DFT results

r2SCAN + spin-orbit coupling predicts that Na2PdH6 [Fm-3m] has a valence spin splitting of 0.00 meV, a valence spin splitting coefficient α of 0.00 eV Å, a conduction spin splitting of 0.00 meV and a conduction spin splitting coefficient α of 0.00 eV Å. r2SCAN + spin-orbit coupling gives NbTeI3 [P2/c] a valence spin splitting of 0.00 meV, a valence spin splitting coefficient α of 0.00 eV Å, a conduction spin splitting of 0.00 meV and a conduction spin splitting coefficient α of 0.00 eV Å. r2SCAN + spin-orbit coupling predicts that C7H7NO4S [P2_1/c] has a valence spin splitting of 0.00 meV, a valence spin splitting coefficient α of 0.00 eV Å, a conduction spin splitting of 0.00 meV and a conduction spin splitting coefficient α of 0.00 eV Å. r2SCAN + spin-orbit coupling predicts that Zn4Si2O7(OH)2 [Cm] has a valence spin splitting of 2 meV and a conduction spin splitting of 0.00 meV. r2SCAN + spin-orbit coupling predicts that bismuth zinc titanate [P4mm] has a valence spin splitting of 0.00 meV, a conduction spin splitting of 20 meV and a conduction spin splitting coefficient α of 0.39 eV Å. r2SCAN + spin-orbit coupling predicts that C10H10Cl4N6Zn [Cmc2_1] has a valence spin splitting of 13 meV, a valence spin splitting coefficient α of 0.07 eV Å and a conduction spin splitting of 0.00 meV. r2SCAN + spin-orbit coupling gives copper(I) perrhenate [I4_1cd] a valence spin splitting of 12 meV, a valence spin splitting coefficient α of 0.07 eV Å and a conduction spin splitting of 0.00 meV. r2SCAN + spin-orbit coupling predicts that Cs2CdZnF6 [Fm-3m] has a valence spin splitting of 0.00 meV, a valence spin splitting coefficient α of 0.00 eV Å, a conduction spin splitting of 0.00 meV and a conduction spin splitting coefficient α of 0.00 eV Å. r2SCAN + spin-orbit coupling gives Zr2TiPd4Sb4 [I-42m] a valence spin splitting of 3 meV, a valence spin splitting coefficient α of 0.14 eV Å, a conduction spin splitting of 0.00 meV and a conduction spin splitting coefficient α of 0.15 eV Å. r2SCAN + spin-orbit coupling gives Na2TlAg3Br6 [C2/m] a valence spin splitting of 0.00 meV, a valence spin splitting coefficient α of 0.00 eV Å, a conduction spin splitting of 0.00 meV and a conduction spin splitting coefficient α of 0.00 eV Å. r2SCAN + spin-orbit coupling predicts that K4As2Se5 [P21/c] has a valence spin splitting of 0.00 meV, a valence spin splitting coefficient α of 0.00 eV Å, a conduction spin splitting of 0.00 meV and a conduction spin splitting coefficient α of 0.00 eV Å. r2SCAN + spin-orbit coupling gives BiAuSeS [R3m] a valence spin splitting of 39 meV, a conduction spin splitting of 0.00 meV and a conduction spin splitting coefficient α of 0.27 eV Å. r2SCAN + spin-orbit coupling gives CsKI2 [R-3m] a valence spin splitting of 0.00 meV, a valence spin splitting coefficient α of 0.00 eV Å, a conduction spin splitting of 0.00 meV and a conduction spin splitting coefficient α of 0.00 eV Å. r2SCAN + spin-orbit coupling predicts that C16H30CrO4P2 [P-1] has a valence spin splitting of 0.00 meV, a valence spin splitting coefficient α of 0.00 eV Å, a conduction spin splitting of 0.00 meV and a conduction spin splitting coefficient α of 0.00 eV Å. r2SCAN + spin-orbit coupling predicts that Li2CaBr4 [C2/m] has a valence spin splitting of 0.00 meV, a valence spin splitting coefficient α of 0.00 eV Å, a conduction spin splitting of 0.00 meV and a conduction spin splitting coefficient α of 0.00 eV Å. r2SCAN + spin-orbit coupling predicts that BiIn2TaO8 [Cmmm] has a valence spin splitting of 0.00 meV, a valence spin splitting coefficient α of 0.00 eV Å, a conduction spin splitting of 0.00 meV and a conduction spin splitting coefficient α of 0.00 eV Å. r2SCAN + spin-orbit coupling predicts that BiSb3Te3S3 [Cm] has a valence spin splitting of 15 meV, a valence spin splitting coefficient α of 0.58 eV Å, a conduction spin splitting of 0.00 meV and a conduction spin splitting coefficient α of 0.44 eV Å. r2SCAN + spin-orbit coupling predicts that Cs2CuBr3 [C2/c] has a valence spin splitting of 0.00 meV, a valence spin splitting coefficient α of 0.00 eV Å, a conduction spin splitting of 0.00 meV and a conduction spin splitting coefficient α of 0.00 eV Å. r2SCAN + spin-orbit coupling gives C26H20O4 [P-1] a valence spin splitting of 0.00 meV, a valence spin splitting coefficient α of 0.00 eV Å, a conduction spin splitting of 0.00 meV and a conduction spin splitting coefficient α of 0.00 eV Å. r2SCAN + spin-orbit coupling predicts that Cs(H3PO4)(H2PO4) [P2_1/c] has a valence spin splitting of 0.00 meV, a valence spin splitting coefficient α of 0.00 eV Å, a conduction spin splitting of 0.00 meV and a conduction spin splitting coefficient α of 0.00 eV Å. r2SCAN + spin-orbit coupling predicts that YOCl [R-3m] has a valence spin splitting of 0.00 meV, a valence spin splitting coefficient α of 0.00 eV Å, a conduction spin splitting of 0.00 meV and a conduction spin splitting coefficient α of 0.00 eV Å. r2SCAN + spin-orbit coupling gives Ag8GeS6 [Pmn2_1] a valence spin splitting of 70 meV, a valence spin splitting coefficient α of 1.1 eV Å and a conduction spin splitting of 0.00 meV. r2SCAN + spin-orbit coupling predicts that C11H13BrN2O2S2 [P-1] has a valence spin splitting of 0.00 meV, a valence spin splitting coefficient α of 0.00 eV Å, a conduction spin splitting of 0.00 meV and a conduction spin splitting coefficient α of 0.00 eV Å. r2SCAN + spin-orbit coupling gives C26H32N2NiO2S4 [P-1] a valence spin splitting of 0.00 meV, a valence spin splitting coefficient α of 0.00 eV Å, a conduction spin splitting of 0.00 meV and a conduction spin splitting coefficient α of 0.00 eV Å. r2SCAN + spin-orbit coupling gives Ba2TeCl2 [P-3m1] a valence spin splitting of 0.00 meV, a valence spin splitting coefficient α of 0.00 eV Å, a conduction spin splitting of 0.00 meV and a conduction spin splitting coefficient α of 0.00 eV Å. r2SCAN + spin-orbit coupling gives Ca2Cd2As3 [C2/m] a valence spin splitting of 0.00 meV, a valence spin splitting coefficient α of 0.00 eV Å, a conduction spin splitting of 0.00 meV and a conduction spin splitting coefficient α of 0.00 eV Å. r2SCAN + spin-orbit coupling gives RbNaCd2Br6 [R3] a valence spin splitting of 31 meV, a conduction spin splitting of 0.00 meV and a conduction spin splitting coefficient α of 0.05 eV Å. r2SCAN + spin-orbit coupling predicts that CsTl2ZnCl5 [I4/mcm] has a valence spin splitting of 0.00 meV, a valence spin splitting coefficient α of 0.00 eV Å, a conduction spin splitting of 0.00 meV and a conduction spin splitting coefficient α of 0.00 eV Å. r2SCAN + spin-orbit coupling gives AgCoPtO4 [Imma] a valence spin splitting of 0.00 meV, a valence spin splitting coefficient α of 0.00 eV Å, a conduction spin splitting of 0.00 meV and a conduction spin splitting coefficient α of 0.00 eV Å. r2SCAN + spin-orbit coupling predicts that La4N2Te3 [Pnma] has a valence spin splitting of 0.00 meV, a valence spin splitting coefficient α of 0.00 eV Å, a conduction spin splitting of 0.00 meV and a conduction spin splitting coefficient α of 0.00 eV Å. r2SCAN + spin-orbit coupling gives AcSBr [P2_1/c] a valence spin splitting of 0.00 meV, a valence spin splitting coefficient α of 0.00 eV Å, a conduction spin splitting of 0.00 meV and a conduction spin splitting coefficient α of 0.00 eV Å. r2SCAN + spin-orbit coupling predicts that Ag3HS2 [R-3m] has a valence spin splitting of 0.00 meV, a valence spin splitting coefficient α of 0.00 eV Å, a conduction spin splitting of 0.00 meV and a conduction spin splitting coefficient α of 0.00 eV Å.